First-principles data

At the HSE06 ΔSCF level, a Si atom (bonded to 4 O at 1.58 to 1.62 Å; 3.8 Å from the defect's centre; 3.3 Å into the amorphous SiO2 from the other interface) at interstitial C (charge +2; 3.9 Å into the amorphous SiO2 from the interface) in a stack of SiO2/4H-SiC(11-20) interface (remark: atoms' shifts narrowly missed their lab check; one small model of the interface; includes a wider rearrangement of the stack; not converged with the cell's size; the frozen core made Si's shifts 12% too large in test molecules; includes this model's interface dipole) shows a core-level Si 2p binding-energy shift (relative to the mean line inside the 4H-SiC without the defect) of 2.59 eV. At the HSE06 ΔSCF on r2SCAN geometries level, the Si_{Hf}-F_{O} associate in hafnium silicate (HfSiO4) (#141) (charge +1, atom: Si with 5 O at 1.70 to 1.99 Å and 1 Si at 2.55 Å, part of the defect) (remark: such values missed their lab check; the frozen core may make Si's shifts 10 to 20% too large) shows a core-level Si 2p binding-energy shift (relative to the perfect crystal) of 2.77 eV. According to HSE06 ΔSCF, a Si atom (bonded to 3 O at 1.60 to 1.80 Å and 1 Hf at 3.02 Å; 1.2 Å from the defect's centre; 0.3 Å into the amorphous HfO2 from the SiO2/HfO2 interface nearest the channel's upper face) at an O vacancy (charge 0; 0.1 Å into the amorphous SiO2 from the SiO2/HfO2 interface nearest the channel's upper face) in a stack of HfO2/SiO2 (IL)/Si(001) (remark: atoms' shifts narrowly missed their lab check; one small model of the interface; the frozen core made Si's shifts 12% too large in test molecules; includes this model's interface dipole) has a core-level Si 2p binding-energy shift (relative to the mean line inside the Si without the defect) of 2.16 eV. At the PBEsol ΔSCF on r2SCAN geometries level, the Si_{Zr}-Cl_{O} associate in baddeleyite (zirconia) (charge +1, on the O site with 3 Zr at 2.05 to 2.16 Å, atom: Si with 5 O at 1.71 to 1.86 Å and 1 Cl at 2.32 Å, part of the defect) (remark: such values missed their lab check; the frozen core may make Si's shifts 10 to 20% too large) shows a core-level Si 2p binding-energy shift (relative to Si on Zr's site at charge 0) of 0.34 eV. At the PBEsol ΔSCF on HSE06 geometries level, a Si atom (bonded to 4 Si at 2.35 to 2.42 Å; 1.3 Å from the defect's centre; 0.5 Å into the Si0.75Ge0.25 from the interface) at an O vacancy (charge 0; 0.6 Å into the amorphous SiO2 from the interface) in a stack of SiO2/Si0.75Ge0.25(110) strained to Si (remark: atoms' shifts narrowly missed their lab check; one small model of the interface; the frozen core made Si's shifts 12% too large in test molecules) shows a core-level Si 2p binding-energy shift (relative to the mean line inside the Si0.75Ge0.25 without the defect) of 0.01 eV, an initial-state part of the Si 2p shift (relative to the mean line inside the Si0.75Ge0.25 without the defect) of -0.17 eV and a final-state (screening) part of the Si 2p shift (relative to the mean line inside the Si0.75Ge0.25 without the defect) of 0.18 eV. At the r2SCAN ΔSCF level, a Si atom (bonded to 1 H at 1.50 Å and 3 O at 1.60 to 1.71 Å; bonded to the added H; 2.6 Å into the amorphous SiO2 from the electrode's outer plane) at H on O's site (2.0 Å into the amorphous SiO2 from the electrode's outer plane) in a stack of TiN(001)/a-SiO2/TiN(001) stack with 1.7 extra O atoms per nm² (remark: atoms' shifts narrowly missed their lab check; one small model of the interface; the shift's zero is unsure by a few tenths of an eV; the frozen core made Si's shifts 12% too large in test molecules) shows a core-level Si 2p binding-energy shift (relative to the mean line 3 to 5.5 Å from the metal in the amorphous SiO2 without the defect) of -0.80 eV. According to r2SCAN ΔSCF on HSE06 geometries, a Si atom (bonded to 1 H at 1.79 Å and 4 C at 1.90 to 1.95 Å; bonded to the added H; 5.8 Å into the 4H-SiC from the interface at the Si face (0001) of 4H-SiC) at interstitial H (charge -1; 5.2 Å into the 4H-SiC from the interface at the Si face (0001) of 4H-SiC) in a stack of Al2O3/4H-SiC(0001) interface (remark: atoms' shifts narrowly missed their lab check; one small model of the interface; the frozen core made Si's shifts 12% too large in test molecules) has a core-level Si 2p binding-energy shift (relative to the mean line inside the 4H-SiC without the defect) of -0.51 eV. According to HSE06 ΔSCF, a Si atom (bonded to 4 O at 1.57 to 1.82 Å; 2.7 Å from the defect's centre; 5.3 Å into the amorphous SiO2 from the interface) at an O vacancy (charge +2; 4.3 Å into the amorphous SiO2 from the interface) in a stack of SiO2-covered GaN(1-100) (remark: atoms' shifts narrowly missed their lab check; one small model of the interface; the frozen core made Si's shifts 12% too large in test molecules; not converged with the cell's size) has a core-level Si 2p binding-energy shift (relative to the mean line inside the amorphous SiO2 without the defect) of 2.19 eV.